Calculated properties

YMoC2 [Pnma, orthorhombic], (100) face, C termination above C and YMo by r2SCAN meta-GGA => γ_surf 2.1 J/m^2
ErCoGa5 [P4/mmm], (100) surface, ending in half a plane of Ga over ErCoGa2 by r2SCAN meta-GGA => γ_surf 1.4 J/m^2
chalcopyrite CdSnAs2, (001) face, a half-occupied layer of As termination above CdSn by r2SCAN+rVV10 => γ_surf 0.7 J/m^2
CuSnIrS4 [Imma], (100) surface, ending in half a plane of Sn over S by r2SCAN meta-GGA => γ_surf 0.7 J/m^2
KMo3Te3 [P63/m], (11-20) surface, ending in Te over Te and Mo by r2SCAN+rVV10 => γ_surf 0.3 J/m^2
CaPt2Al2 [I4/mmm, tetragonal], (001) face, a half-occupied layer of Ca termination above Pt by r2SCAN meta-GGA => γ_surf 1.3 J/m^2
Ba2ZnSe3 [Pnma, orthorhombic], (100) face, a half-occupied layer of Ba termination above Se by r2SCAN+rVV10 => γ_surf 0.8 J/m^2
Y4CuTe2Se [P2/m, monoclinic], (111) face, Y termination above Y and CuTe2Se by r2SCAN+rVV10 => γ_surf 0.8 J/m^2
Th2O(PO4)2 [Cmce, orthorhombic], (001) face, O termination above P by r2SCAN meta-GGA => γ_surf 0.9 J/m^2
FeVO4·H2O [P-1], (010) surface, ending in H (out of OH) over O, H, O (out of OH) and Fe by r2SCAN+U => γ_surf 0.4 J/m^2
ZrIrSi [Pnma], (100) surface, ending in Zr over Ir by r2SCAN meta-GGA => γ_surf 2.5 J/m^2
Ca3Pd7Si4 [C2/m, monoclinic], (112) face, PdSi2 termination above Pd by r2SCAN meta-GGA => γ_surf 1.1 J/m^2
Heusler Co2TiGa, (100) face, a half-occupied layer of Co termination above TiGa by r2SCAN meta-GGA => γ_surf 2.8 J/m^2
EuPt4In [F-43m, cubic], (110) face, a half-occupied layer of Pt termination above EuPt2In by r2SCAN meta-GGA => γ_surf 1.3 J/m^2
laurionite-type Ba(OH)I, (101) face, I termination above H by r2SCAN+rVV10 => γ_surf 0.3 J/m^2
Ta2Ge [Pnma], (210) surface, ending in Ge over Ta by r2SCAN meta-GGA => γ_surf 2.1 J/m^2
NbS3-I [P-1, triclinic], (10-2) face, S termination above a half-occupied layer of S, S, S, a half-occupied layer of Nb, S, S, S, a half-occupied layer of S and S by r2SCAN+rVV10 => γ_surf 0.4 J/m^2
(H3O)2ZrF6 [C2/c, monoclinic], (11-2) face, F termination above F, H and F by r2SCAN+rVV10 => γ_surf 0.4 J/m^2
BaIn2P2 [P2_1/m, monoclinic], (10-1) face, In termination above 2 P by r2SCAN+rVV10 => γ_surf 0.7 J/m^2
Ba2IrPtZn6 [Fm-3m], (110) surface, ending in half a plane of Zn over Ba2IrPtZn2 by r2SCAN meta-GGA => γ_surf 1.0 J/m^2
CeY3S6 [P2_1/m, monoclinic], (100) face, Ce termination above S by r2SCAN meta-GGA => γ_surf 1.1 J/m^2
rock-salt HoSe [Fm-3m, cubic], (111) face, a half-occupied layer of Se termination above Ho by r2SCAN meta-GGA => γ_surf 1.0 J/m^2
SrAg2MnV2O8 [C2/c, monoclinic], (10-2) face, O termination above O, O and V by r2SCAN+U => γ_surf 0.6 J/m^2
V5Se4 [C2/m, monoclinic], (001) face, Se termination above V by r2SCAN meta-GGA => γ_surf 0.5 J/m^2